{"compound": "MgH₄C₄O₆", "space_group": "C2/c", "system": "electrons in the conduction band", "method": "HSE06 + SOC", "S (600 K, doping 1e+18 cm⁻³) [μV/K]": -761, "S (600 K, doping 1e+19 cm⁻³) [μV/K]": -563, "S (600 K, doping 1e+20 cm⁻³) [μV/K]": -364, "S (600 K, doping 1e+21 cm⁻³) [μV/K]": -163}
{"compound": "BaCaZr2O6", "space_group": "Imm2", "system": "electrons", "method": "r2SCAN + SOC", "S (600 K, doping 1e+18 cm⁻³) [μV/K]": -682, "S (600 K, doping 1e+19 cm⁻³) [μV/K]": -485, "S (600 K, doping 1e+20 cm⁻³) [μV/K]": -296, "S (600 K, doping 1e+21 cm⁻³) [μV/K]": -140}
{"compound": "Bi₂Se₂S", "space_group": "R3m", "system": "p-type carriers", "method": "HSE06 + SOC", "S (600 K, doping 1e+18 cm⁻³) [μV/K]": 227, "S (600 K, doping 1e+19 cm⁻³) [μV/K]": 418, "S (600 K, doping 1e+20 cm⁻³) [μV/K]": 255, "S (600 K, doping 1e+21 cm⁻³) [μV/K]": 110}
{"compound": "ordered W₀.₅Mo₀.₅O₃", "space_group": "Amm2", "system": "p-type carriers", "method": "HSE06 + SOC", "S (600 K, doping 1e+18 cm⁻³) [μV/K]": 784, "S (600 K, doping 1e+19 cm⁻³) [μV/K]": 585, "S (600 K, doping 1e+20 cm⁻³) [μV/K]": 387, "S (600 K, doping 1e+21 cm⁻³) [μV/K]": 190}
{"compound": "Cd₂HgTe₂Se", "space_group": "Cmc2₁", "system": "p-type carriers", "method": "HSE06 + SOC", "S (600 K, doping 1e+18 cm⁻³) [μV/K]": 568, "S (600 K, doping 1e+19 cm⁻³) [μV/K]": 372, "S (600 K, doping 1e+20 cm⁻³) [μV/K]": 188, "S (600 K, doping 1e+21 cm⁻³) [μV/K]": 57}
{"compound": "TlZr₂C MAX phase", "system": "electrons in the conduction band", "method": "HSE06 + SOC", "S (600 K, doping 1e+18 cm⁻³) [μV/K]": 10, "S (600 K, doping 1e+19 cm⁻³) [μV/K]": 10, "S (600 K, doping 1e+20 cm⁻³) [μV/K]": 10, "S (600 K, doping 1e+21 cm⁻³) [μV/K]": 10}
{"compound": "Mg₃Rb₄H₁₀", "space_group": "Cmce", "system": "electrons in the conduction band", "method": "r2SCAN + SOC", "S (600 K, doping 1e+18 cm⁻³) [μV/K]": -590, "S (600 K, doping 1e+19 cm⁻³) [μV/K]": -393, "S (600 K, doping 1e+20 cm⁻³) [μV/K]": -210, "S (600 K, doping 1e+21 cm⁻³) [μV/K]": -72}
{"compound": "W₂BiAgO₈", "space_group": "C2/m", "system": "electrons in the conduction band", "method": "r2SCAN + SOC", "S (600 K, doping 1e+18 cm⁻³) [μV/K]": -665, "S (600 K, doping 1e+19 cm⁻³) [μV/K]": -467, "S (600 K, doping 1e+20 cm⁻³) [μV/K]": -270, "S (600 K, doping 1e+21 cm⁻³) [μV/K]": -90}
{"compound": "BaSbO₂Cl", "space_group": "Cmcm", "system": "p-type carriers", "method": "HSE06 + SOC", "S (600 K, doping 1e+18 cm⁻³) [μV/K]": 735, "S (600 K, doping 1e+19 cm⁻³) [μV/K]": 537, "S (600 K, doping 1e+20 cm⁻³) [μV/K]": 338, "S (600 K, doping 1e+21 cm⁻³) [μV/K]": 141}
{"compound": "La₂SrS₂F₄", "space_group": "I4/mmm", "system": "p-type carriers", "method": "HSE06 + SOC", "S (600 K, doping 1e+18 cm⁻³) [μV/K]": 626, "S (600 K, doping 1e+19 cm⁻³) [μV/K]": 428, "S (600 K, doping 1e+20 cm⁻³) [μV/K]": 239, "S (600 K, doping 1e+21 cm⁻³) [μV/K]": 93}
{"compound": "Sn₂AuAs₃", "space_group": "Cc", "system": "electrons in the conduction band", "method": "HSE06 + SOC", "S (600 K, doping 1e+18 cm⁻³) [μV/K]": -36, "S (600 K, doping 1e+19 cm⁻³) [μV/K]": -46, "S (600 K, doping 1e+20 cm⁻³) [μV/K]": -96, "S (600 K, doping 1e+21 cm⁻³) [μV/K]": -47}
{"compound": "Zr₂HfN₄", "space_group": "Cmcm", "system": "p-type carriers", "method": "r2SCAN + SOC", "remark": "The undoped crystal's own electrons and holes change the coefficient by 10 μV/K or more up to 10¹⁸ per cm³ at 300 K, up to 10¹⁹ at 600 K and up to 10²⁰ at 900 K, and the second set's often at heavier doping and lower temperature too. Those values, of which some even have their sign reversed, hang on the gap, and on giving electrons and holes the same relaxation time. r2SCAN usually makes a gap too narrow. HSE06 gives these bands a gap of 0.71 eV", "S (600 K, doping 1e+18 cm⁻³) [μV/K]": -52, "S (600 K, doping 1e+19 cm⁻³) [μV/K]": 188, "S (600 K, doping 1e+20 cm⁻³) [μV/K]": 236, "S (600 K, doping 1e+21 cm⁻³) [μV/K]": 87}